We ran PBEsol ΔSCF on r²SCAN+rVV10 geometries on a C atom (bonded to 2 H, C and Zn) of intact adsorbed ZnEt2 on bare Mo(110) slab (surface coverage 0.89 nm⁻²) (remark: not checked against measurements; at best metastable, as a reacted form is lower) and found that its core-level C 1s binding-energy shift (relative to C bonded to 2 H, C and Zn in gaseous ZnEt2, after adding the adsorbate-free surface's work function) is -1.61 eV.

We ran r²SCAN ΔSCF on r²SCAN+rVV10 geometries on a C atom (in C6H15InN; bonded to 3 H and N; one of 2 alike) of reacted (3-dimethylaminopropyl)dimethylindium (split into C6H15InN (on Cu) and CH3 (on Cu)) on bare Cu(111) slab (surface coverage 1.14 nm⁻²) (remark: not checked against measurements; other products may be lower) and found that its core-level C 1s binding-energy shift (relative to C bonded to 3 H and N in gaseous InMe2(dmp), after adding the adsorbate-free surface's work function) is -1.10 eV, its initial-state part of the C 1s shift (relative to C bonded to 3 H and N in gaseous InMe2(dmp), after adding the adsorbate-free surface's work function) is 0.90 eV and its final-state (screening) part of the C 1s shift (relative to C bonded to 3 H and N in gaseous InMe2(dmp), after adding the adsorbate-free surface's work function) is -2.00 eV.

When a C atom (in C5H7O2; bonded to H and 2 C) of reacted acetylacetone (enol) (split into C5H7O2 (on Si) and H (on O)) on surface of dried amorphous SiO2, with exposed Si atoms under strain and 1.4 free OH per square nanometre (surface coverage 0.69 nm⁻²) is calculated with HSE06 ΔSCF on r²SCAN+rVV10 geometries (remark: not checked against measurements; one small patch, and a learned potential made the glass; the surface is metastable, as it has a lower form; other products may be lower), the core-level C 1s binding-energy shift (relative to C bonded to H and 2 C in gaseous Hacac) is 0.83 eV.

When a C atom (in C6H18N3Zr; bonded to 3 H and N; one of 6 alike) of the adsorbed product of the step Si-H* + Zr(NMe2)4 → Si-Zr(NMe2)3* + HNMe2 on Si(100)-(2×1), with one H on each dimer atom (coverage 0.85 per nm²) is calculated with PBEsol ΔSCF on r²SCAN+rVV10 geometries (remark: not checked against measurements; the product may have lower forms), the core-level C 1s binding-energy shift (relative to C bonded to 3 H and N in gaseous Zr(NMe2)4) is -0.03 eV.

We ran RPBE ΔSCF on r²SCAN+rVV10 geometries on a C atom (bonded to 3 H and Al, and to Ni of the surface; C-Al 2.08 Å, C-surface Ni 2.20 Å) of intact adsorbed AlMe3 on clean (010) face of orthorhombic NiSi (Pnma, shortest axis b) (surface coverage 0.89 nm⁻²) (remark: not checked against measurements; the thin slab distorts; the surface is metastable, as it has a lower form; at best metastable, as a reacted form is lower) and found that its core-level C 1s binding-energy shift (relative to C bonded to 3 H and Al in gaseous AlMe3, after adding the adsorbate-free surface's work function) is -1.28 eV.

We ran HSE06 ΔSCF on r²SCAN+rVV10 geometries on a C atom (bonded to 2 O and C) of intact adsorbed EtCOOH on amorphous HfO2 surface at a coverage of 6.7 OH per nm² (surface coverage 0.84 nm⁻²) (remark: not checked against measurements; one small patch, and a learned potential made the glass; less sure, as electrons probably drifted into a level that the hole pulls down) and found that its core-level C 1s binding-energy shift (relative to C bonded to 2 O and C in gaseous EtCOOH) is -1.00 eV.

We ran RPBE ΔSCF on r²SCAN+rVV10 geometries on a C atom (bonded to H, 2 C and Hf; one of 9 alike) of intact adsorbed HfCp2Cl2 on bare Ru(0001) slab (surface coverage 0.99 nm⁻²) (remark: not checked against measurements; at best metastable, as a reacted form is lower) and found that its core-level C 1s binding-energy shift (relative to C bonded to H, 2 C and Hf in gaseous HfCp2Cl2, after adding the adsorbate-free surface's work function) is -0.83 eV.

When a C atom (in C9H24HfN3; bonded to 2 H, N and C; one of 3 alike) of the adsorbed product of the step N-H* + Hf(NEtMe)4 → N-Hf(NEtMe)3* + HNEtMe on (10-10) surface of AlN with one NH2 group bound to each outermost aluminum atom and one hydrogen atom to each outermost nitrogen atom (surface coverage 1.08 nm⁻²) is calculated with HSE06 ΔSCF on r²SCAN+rVV10 geometries (remark: not checked against measurements; the product may have lower forms), the core-level C 1s binding-energy shift (relative to C bonded to 2 H, N and C in gaseous Hf(NEtMe)4) is -1.59 eV.